cubic Sr3CaF8 (strontium calcium fluoride) in Pm-3m | DFT-LDA | mixing enthalpy with respect to Fm-3m CaF2 and Fm-3m SrF2 11.19 meV atom⁻¹